- In_P in the vicinity of the Al2O3/InP(001) (In-terminated) interface, 4.7 Å into the InP from interface 2, the lower cation-terminated (001) face of InP against Al2O3, at a site bonded to 4 In: TASK (remark: one site in one model; includes a wider rearrangement of the stack; not converged with the cell's size; the same calculation in HSE06 missed its lab check) +4/+3 trap level above the InP valence band edge 0.00 eV, +3/+2 trap level above the InP valence band edge 0.17 eV